compound	symmetry	system	method	remark	ΔE_sub [eV]
MnNi3S4	No. 215	Sb-on-Mn substitution (SbMn), 1 in 4	PBEsol	-	5.14
FeMn3P2	No. 6	Cr-on-Fe substitution (CrFe), 1 in 4	PBEsol	doubtful: it relaxed to a cell whose proportions differ from the given one's by over 8%	0.66
HgSe	No. 136	Ga-on-Hg substitution (GaHg), 1 in 16	SCAN+rVV10	doubtful: it includes the strain energy of another functional's geometry	-0.41
Al5AsPSb3	No. 160	Si-on-Al substitution (SiAl) (next to 3 P and 1 Sb), 1 in 20	r²SCAN+rVV10	-	1.99
Mg7Sn	No. 139	Bi-on-Sn substitution (BiSn), 1 in 9	LDA	doubtful: it includes the strain energy of another functional's geometry	0.14
Ba2O6RuSc	No. 225	La-on-Ba substitution (LaBa), 1 in 6	r²SCAN	not the ground state; doubtful: it includes the strain energy of another functional's geometry	-1.78
akimotoite (MgSiO3)	R-3	Ti substituting for Si, 1 in 14	BLYP	doubtful: it includes the strain energy of another functional's geometry	-1.78
BaBi2O6	No. 70	W-on-Bi substitution (WBi), 1 in 8	WC	doubtful: it includes the strain energy of another functional's geometry	-5.22